Calculated properties

Within r2SCAN, Au₂ZnSiS₄ [Pc] is found to have a mean distance from the Au site to its 4 nearest neighbours of 2.711 Å. Ag₃AuCd₂Ge₂S₄Se₄ [C2] was studied in HSE06, where its mean distance from the Au site to its 4 nearest neighbours equals 2.827 Å. AuHg₂GaSe₃S [Cm] was studied in r2SCAN, where its mean distance from the Au site to its 4 nearest neighbours equals 2.685 Å. Within PBEsol, MgAu₂SiS₂Se₂ [C2] is found to have a mean distance from the Au site to its 4 nearest neighbours of 2.691 Å.